{"compound": "amorphous Ga-Zn mixed oxide with a molar Ga-to-Zn ratio of 5:1", "system": "O atom (bonded to 2 Ga and 1 Zn; 2.68 Å from the defect) at interstitial H (charge +1; as a hydroxyl; nearest metals Ga at 2.5 Å, Ga at 2.6 Å, Ga at 3.1 Å, Ga at 3.4 Å and Ga at 3.5 Å)", "method": "r²SCAN", "remark": "not checked against measurements; a learned potential made the glass; without the cell's charged background, about 0.2 eV higher per unit of positive charge; with the core hole its sign may differ", "initial-state O 1s core-level shift (CLS) from the mean O binding energy in the defect-free film [eV]": -0.17, "initial-state oxygen 1s core-electron binding energy minus that of the same atom without the defect [eV]": 0.15}
{"compound": "amorphous oxide with a metal composition of In:Ga:Zn = 3:2:1", "system": "O atom (bonded to 1 In and 2 Ga; 3.90 Å from the defect) at interstitial H (charge -1; as H on metal; nearest metals In at 1.8 Å, In at 1.9 Å, Ga at 2.9 Å, Ga at 3.0 Å and Ga at 3.1 Å)", "method": "r²SCAN", "remark": "not checked against measurements; a learned potential made the glass; usually not the lowest form at this charge; includes a lasting rearrangement of the glass; without the cell's charged background, about 0.2 eV higher per unit of positive charge; with the core hole its sign may differ", "initial-state O 1s core-level shift (CLS) from the mean O binding energy in the defect-free film [eV]": -0.37, "initial-state oxygen 1s core-electron binding energy minus that of the same atom without the defect [eV]": -0.35}